DFT results

* decomposition of surface-bound Rh(CH2CHCH2)(CO)2 to surface-bound Rh(CH2CHCH)(CO)2 and H on Rh(211) with 1.9 coadsorbed CH2CHCH2 per nm², 1.07 nm² of surface per periodic cell: harmonic transition-state theory on rev-vdW-DF2 (remark: this method missed its lab check on clean surfaces' barriers; the layer rearranges into a higher form than its reference, and a lower one may exist; may be too fast, as any rise to the separated fragments isn't counted) base-10 logarithm of the forward reaction rate constant in s⁻¹ at 200 °C 10.0, base-10 logarithm of the forward reaction rate constant in s⁻¹ at 300 °C 10.5, base-10 logarithm of the forward reaction rate constant in s⁻¹ at 400 °C 10.8